At the PBEsol on r²SCAN+rVV10 geometries level, a slab model of the orthorhombic Pca21 HfO2 (100) surface (free-standing, 6 cation layers) (c as the polar axis, adsorbate-free 1×2 supercell of area 51 Å² containing 2 Sc_Hf and 1 V_O, dopants in the second cation layer from the surface) (remark: not checked against measurements) shows a solution energy (taking up bixbyite Sc2O3 and giving off monoclinic HfO2) of 0.423 eV per Sc and a change on doping in the vacuum-level step (face near the dopants minus far face) of -0.29 eV.